Calculated properties

SiH2I2* → SiH2I* + I* on Si-terminated Mo3Si(110) with 5.9 I nm⁻² preadsorbed (cell cross-section 1.35 nm^2) was studied in harmonic transition-state theory on rev-vdW-DF2 (remark: this method missed its lab check on clean surfaces' barriers; any barrier to entering the layer is left out; only an estimate, as no saddle converged), where its log₁₀ of the reaction probability per gas-surface collision at 300 °C, without blocking by the layer equals -16.1. Within harmonic transition-state theory on r²SCAN+rVV10//rev-vdW-DF2, the reaction Si2Cl6* → 2 SiCl3* on Si-terminated CoSi2(111) precovered with 3.4 acac per nm² (1.49 nm² cell, acac: acetylacetonate) (remark: the same calculation in rev-vdW-DF2 missed its lab check on clean surfaces' barriers; the layer has a lower arrangement that the search missed; counts from the reactant's rearranged layer; the top may be too high, as its layer is in a higher form than the reactant's; the barrier may be too low, as DFT didn't follow the whole path; may be too fast, as any rise to the separated fragments isn't counted) is found to have a log₁₀ of the reaction probability per gas-surface collision at 300 °C, without blocking by the layer of -21.7. Within harmonic transition-state theory on rev-vdW-DF2, the decomposition of surface-bound Rh(CH2CHCH2)3 to surface-bound Rh(CH2CHCH2)2(CH2CHCH) and H on Rh(211) with 7.3 coadsorbed CO per nm² (cell cross-section 1.78 nm^2) (remark: this method missed its lab check on clean surfaces' barriers; the barrier may be too high, as the path starts above the reactants' lowest state; any barrier to entering the layer is left out; may be too fast, as any rise to the separated fragments isn't counted) is found to have a log₁₀ of the reaction probability per gas-surface collision at 300 °C, without blocking by the layer of 0.0. SiH2I2* → SiHI2* + H* on the Si-terminated NbSi2(10-12) surface with 7.8 CH3O/nm² preadsorbed (cell cross-section 1.53 nm^2) was studied in harmonic transition-state theory on optB88-vdW//rev-vdW-DF2 (remark: the same calculation in rev-vdW-DF2 missed its lab check on clean surfaces' barriers; the barrier may be too high, as the path starts above the reactants' lowest state; the surface itself rearranges; the layer rearranges into a higher form than its reference, and a lower one may exist; the barrier may be too low, as DFT didn't follow the whole path), where its log₁₀ of the reaction probability per gas-surface collision at 300 °C, without blocking by the layer equals -11.4. Within harmonic transition-state theory on r²SCAN+rVV10//rev-vdW-DF2, the reaction H2* → 2 H* on Ru(0001) precovered with 6.9 Cl per nm² (1.02 nm² cell) (remark: the same calculation in rev-vdW-DF2 missed its lab check on clean surfaces' barriers; any barrier to entering the layer is left out) is found to have a log₁₀ of the reaction probability per gas-surface collision at 300 °C, without blocking by the layer of -0.6. Within harmonic transition-state theory on RPBE//rev-vdW-DF2, the reaction Ir(C2H4)2(acac)* → Ir(CH3C(O)CC(CH3)O)(C2H4)2* + H* on Ir(111) precovered with 2.5 acac per nm² (1.61 nm² cell, acac: acetylacetonate) (remark: the barrier may be far too high, as the path may not begin at the reactant's lowest pose; any barrier to entering the layer is left out; may be too fast, as any rise to the separated fragments isn't counted) is found to have a log₁₀ of the reaction probability per gas-surface collision at 300 °C, without blocking by the layer of -52.1. Within harmonic transition-state theory on rev-vdW-DF2, the reaction SiH3N(CH3)2* → SiH2N(CH3)2* + H* on Si-terminated tetragonal WSi2(112) precovered with 9.6 CO per nm² (1.24 nm² cell) (remark: this method missed its lab check on clean surfaces' barriers; the layer has a lower arrangement that the search missed; the barrier may be far too high, as the path may not begin at the reactant's lowest pose; the saddle has no imaginary mode on a rigid slab; the surface itself rearranges; counts from the reactant's rearranged layer; the search may have missed a lower arrangement of the layer; may include a further rebuilding of the surface; the layer is metastable; any barrier to entering the layer is left out; may be too fast, as any rise to the separated fragments isn't counted) is found to have a log₁₀ of the reaction probability per gas-surface collision at 300 °C, without blocking by the layer of -6.2. Within harmonic transition-state theory on RPBE//rev-vdW-DF2, the reaction I2* → 2 I* on Si-terminated MnP-type RhSi(011) (axes b < a < c) precovered with 8.8 Cl per nm² (cell cross-section 1.58 nm^2) (remark: the saddle has no imaginary mode on a rigid slab; any barrier to entering the layer is left out) is found to have a log₁₀ of the reaction probability per gas-surface collision at 300 °C, without blocking by the layer of -17.4. Si2H6(ads) → SiH3SiH2(ads) + H(ads) on Mo(110) at a Br precoverage of 3.6 nm⁻² (cell cross-section 1.12 nm^2) was studied in harmonic transition-state theory on optB88-vdW//rev-vdW-DF2 (remark: the same calculation in rev-vdW-DF2 missed its lab check on clean surfaces' barriers; may be too fast, as any rise to the separated fragments isn't counted; a reactant or product has no intact minimum; further bonds break past the saddle), where its log₁₀ of the reaction probability per gas-surface collision at 300 °C, without blocking by the layer equals 0.0. Within harmonic transition-state theory on rev-vdW-DF2, the decomposition of HF* to F* and H* on the (10-12) surface of TaSi2, Si-terminated and precovered with 19.6 F per nm² (cell cross-section 1.53 nm^2) (remark: this method missed its lab check on clean surfaces' barriers; the layer has a lower arrangement that the search missed; the surface itself rearranges; counts from the reactant's rearranged layer; the top may be too high, as its layer is in a higher form than the reactant's; may include a further rebuilding of the surface; a lower path, on which other bonds change too, may exist) is found to have a log₁₀ of the reaction probability per gas-surface collision at 300 °C, without blocking by the layer of -16.5. Within harmonic transition-state theory on r²SCAN+rVV10//rev-vdW-DF2, the reaction Ni(CH2CHCH2)(Cp)* → Ni(CH2CHCH2)* + (Cp)* on Ni/Si-terminated NiSi(111) precovered with 2.6 N(CH3)2 per nm² (cell cross-section 1.16 nm^2) (remark: the same calculation in rev-vdW-DF2 missed its lab check on clean surfaces' barriers; the barrier may be too high, as the path starts above the reactants' lowest state; the layer rearranges into a higher form than its reference, and a lower one may exist; any barrier to entering the layer is left out; may be too fast, as any rise to the separated fragments isn't counted) is found to have a log₁₀ of the reaction probability per gas-surface collision at 300 °C, without blocking by the layer of -0.9. Within harmonic transition-state theory on RPBE//rev-vdW-DF2, the reaction Ru(C6H6)(chd)* → Ru(chd)* + C6H6* on Al-terminated RuAl(100) precovered with 1.9 CH3CH(CH2)CH3 per nm² (1.61 nm² cell, chd: 1,3-cyclohexadiene) (remark: only an estimate, as no saddle converged; may be too fast, as any rise to the separated fragments isn't counted) is found to have a log₁₀ of the reaction probability per gas-surface collision at 300 °C, without blocking by the layer of -24.2. the reaction Pt(CH2CHCH2)2* → Pt(CH2CHCH2)(CH2CHCH)* + H* on Si-terminated PtSi(011) (axes b < a < c) precovered with 3.8 CH2CHCH2 per nm² (cell cross-section 1.58 nm^2) was studied in harmonic transition-state theory on RPBE//rev-vdW-DF2 (remark: the layer rearranges into a higher form than its reference, and a lower one may exist; any barrier to entering the layer is left out; may be too fast, as any rise to the separated fragments isn't counted), where its log₁₀ of the reaction probability per gas-surface collision at 300 °C, without blocking by the layer equals -15.8. the surface reaction SiH2I2(ads) → SiH2I(ads) + I(ads) on Co/Si-terminated CoSi(100) initially covered with CH2CHCH2 at 3.4 per nm² (cell cross-section 1.17 nm^2) was studied in harmonic transition-state theory on RPBE//rev-vdW-DF2 (remark: the barrier may be too high, as the path starts above the reactants' lowest state; the layer rearranges into a higher form than its reference, and a lower one may exist), where its log₁₀ of the reaction probability per gas-surface collision at 300 °C, without blocking by the layer equals -17.3. SiH3CH3* dissociation to SiH2CH3* + H* over Cl-precovered (10.3 nm⁻²), Si-terminated C54-TiSi2(111) (cell cross-section 1.36 nm^2) was studied in harmonic transition-state theory on optB88-vdW//rev-vdW-DF2 (remark: the same calculation in rev-vdW-DF2 missed its lab check on clean surfaces' barriers; the layer has a lower arrangement that the search missed; the barrier may be too high, as the path starts above the reactants' lowest state; the surface itself rearranges; counts from the reactant's rearranged layer; the top may be too high, as its layer is in a higher form than the reactant's; may include a further rebuilding of the surface), where its log₁₀ of the reaction probability per gas-surface collision at 300 °C, without blocking by the layer equals -15.1. Within harmonic transition-state theory on RPBE//rev-vdW-DF2, the decomposition of TiI4* to TiI3* + I* over aluminum-terminated Al3Ti(110) with preadsorbed titanium (17.9 atoms/nm²) (cell cross-section 1.4 nm^2) (remark: the program warned about an electronic state; may be too fast, as any rise to the separated fragments isn't counted) is found to have a log10 of the reaction probability per gas-surface collision at 300 °C of 0.0. Within harmonic transition-state theory on rev-vdW-DF2, the reaction Cu(hfac)2* → Cu(CF3C(O)CC(CF3)O)(hfac)* + H* on Al-terminated θ-CuAl2(001) precovered with 10.9 H per nm² (1.83 nm² cell, hfac: hexafluoroacetylacetonate) (remark: this method missed its lab check on clean surfaces' barriers; the barrier may be too high, as the path starts above the reactants' lowest state; the surface itself rearranges; the layer rearranges into a higher form than its reference, and a lower one may exist; a lower path, on which other bonds change too, may exist; may be too fast, as any rise to the separated fragments isn't counted; further bonds break past the saddle) is found to have a log₁₀ of the reaction probability per gas-surface collision at 300 °C, without blocking by the layer of 0.0. the dissociation of adsorbed AlCl3 into adsorbed AlCl2 and Cl on Al/Sc-terminated Al3Sc(111) with 5.2 preadsorbed I atoms per nm² (cell cross-section 1.16 nm^2) was studied in harmonic transition-state theory on RPBE//rev-vdW-DF2 (remark: the saddle has no imaginary mode on a rigid slab; the layer rearranges into a higher form than its reference, and a lower one may exist; any barrier to entering the layer is left out; may be too fast, as any rise to the separated fragments isn't counted), where its log₁₀ of the reaction probability per gas-surface collision at 300 °C, without blocking by the layer equals -11.5. Within harmonic transition-state theory on RPBE//rev-vdW-DF2, the reaction Ni(PF3)4* → Ni(PF3)3* + PF3* on Al/Ni-terminated NiAl(110) precovered with 7.3 CH3 per nm² (cell cross-section 1.64 nm^2) (remark: may be too fast, as any rise to the separated fragments isn't counted) is found to have a log₁₀ of the reaction probability per gas-surface collision at 300 °C, without blocking by the layer of -18.3. the Al3Ta(110) surface reaction TaI5* → TaI4* + I* (Al-terminated slab, 17.2 at./nm² of preadsorbed Al) (cell cross-section 1.4 nm^2) was studied in harmonic transition-state theory on optB88-vdW//rev-vdW-DF2 (remark: the same calculation in rev-vdW-DF2 missed its lab check on clean surfaces' barriers; may be too fast, as any rise to the separated fragments isn't counted), where its log10 of the reaction probability per gas-surface collision at 300 °C equals 0.0.